{"compound": "amorphous In-Ga-Zn-O (In:Ga:Zn = 10:1:1)", "system": "In atom (neighbours O at 2.05, 2.07, 2.08 and 2.13 Å; nearest metal In at 3.19 Å; 2.28 Å from the defect) at an O vacancy (charge +2; the missing O was bonded to 4 In; nearest metals In at 2.3 Å, In at 2.5 Å, In at 2.5 Å, In at 3.1 Å and In at 3.6 Å)", "method": "HSE06 on r2SCAN geometries", "remark": "such values missed their lab check, which had only other elements; a learned potential made the glass; the sign means little, as η is near 1", "¹¹⁵In C_Q [MHz]": 316, "electric field gradient asymmetry parameter": 0.99}
{"compound": "amorphous In-Ga mixed oxide with a molar In-to-Ga ratio of 1:1", "system": "In atom (bonded to 6 O; 3.90 Å from the defect) at an O vacancy holding one H (charge +1; as H on metal; the missing O was bonded to 2 In and 1 Ga; nearest metals Ga at 1.7 Å, In at 2.2 Å, In at 2.3 Å, In at 3.6 Å and In at 3.7 Å)", "method": "LAK on r2SCAN geometries", "remark": "such values missed their lab check, which had only other elements; a learned potential made the glass", "¹¹⁵In C_Q [MHz]": -197}
{"compound": "amorphous In-Ga-Zn-O (In:Ga:Zn = 2:1:3)", "system": "In atom (bonded to 5 O; 3.75 Å from the defect) at an O vacancy with one H 3.6 Å away (charge -1; as H on metal; the missing O was bonded to 1 In, 2 Ga and 1 Zn; the metals nearest to the vacant site are Ga at 1.3 Å, In at 1.7 Å, Zn at 2.7 Å, Ga at 3.1 Å and Zn at 3.3 Å)", "method": "LAK on r2SCAN geometries", "remark": "such values missed their lab check, which had only other elements; a learned potential made the glass; metals trap two of the electrons, and in HSE06 such forms are almost never as stable as charge +1", "¹¹⁵In C_Q [MHz]": -166}
{"compound": "amorphous In-Ga-Zn oxide (In:Ga:Zn = 5:1:6)", "system": "In atom (bonded to 6 O at 2.09 to 2.32 Å), defect-free, quenched sample 6", "method": "r2SCAN", "remark": "such values missed their lab check, which had only other elements; a learned potential made the glass", "¹¹⁵In C_Q [MHz]": -153, "electric field gradient asymmetry parameter": 0.73}
{"compound": "amorphous In-Zn mixed oxide with a molar In-to-Zn ratio of 5:1", "system": "In atom (bonded to 5 O at 2.10 to 2.21 Å), defect-free, melt-quenched sample 6", "method": "HSE06 on r2SCAN geometries", "remark": "such values missed their lab check, which had only other elements; a learned potential made the glass", "¹¹⁵In C_Q [MHz]": 140}
{"compound": "amorphous In-Ga oxide (In:Ga = 2:1)", "system": "In atom (bonded to 6 O at 2.09 to 2.28 Å), defect-free, quenched sample 3", "method": "HSE06 on r2SCAN geometries", "remark": "such values missed their lab check, which had only other elements; a learned potential made the glass", "¹¹⁵In C_Q [MHz]": 136}
{"compound": "amorphous form of InGaZnO4", "system": "In atom (bonded to 5 O; 3.48 Å from the defect) at interstitial H (charge -1; as a hydroxyl; nearest metals Ga at 2.6 Å, Ga at 2.7 Å, In at 2.9 Å, Ga at 3.0 Å and Ga at 3.4 Å)", "method": "LAK on r2SCAN geometries", "remark": "such values missed their lab check, which had only other elements; a learned potential made the glass; metals trap two of the electrons, and in HSE06 such forms are almost never as stable as charge +1; includes a lasting rearrangement of the glass", "¹¹⁵In C_Q [MHz]": -141}
{"compound": "amorphous In-Ga-Zn-O (In:Ga:Zn = 1:3:2)", "system": "In atom (with a share of the trapped electrons; neighbours O at 2.19, 2.26, 2.28, 2.33 and 2.39 Å; nearest metal Zn at 2.76 Å; 1.8 Å from the defect) at an O vacancy (charge 0; the missing O was bonded to 1 In and 2 Zn; nearest metals Zn at 1.8 Å, In at 1.8 Å, Zn at 1.8 Å, In at 3.4 Å and In at 3.4 Å)", "method": "LAK on r2SCAN geometries", "remark": "such values missed their lab check, which had only other elements; a learned potential made the glass; the sign means little, as η is near 1", "¹¹⁵In C_Q [MHz]": -216, "electric field gradient asymmetry parameter": 0.92}